Calculated properties

the gas-phase reaction SeH(OiPr) → Se + iPrOH was studied in transition-state theory on ωB97M(2)//PBE0-D3(BJ) (remark: not checked against measurements; the products need a change of spin), where its log10 of the high-pressure rate constant in s⁻¹ (200 °C) equals -5.1, its log10 of the high-pressure rate constant in s⁻¹ (300 °C) equals -1.9 and its log10 of the high-pressure rate constant in s⁻¹ (400 °C) equals 0.4. An In atom (bonded to 4 O at 2.04 to 2.11 Å) in amorphous In-Ga-Zn-O (In:Ga:Zn = 2:1:1) (defect-free, quenched sample 7) was studied in r2SCAN (remark: such values missed their lab check, which had only other elements; a learned potential made the glass; the sign means little, as η is near 1), where its quadrupole coupling C_Q of ¹¹⁵In equals 204 MHz and its field-gradient asymmetry η equals 0.93.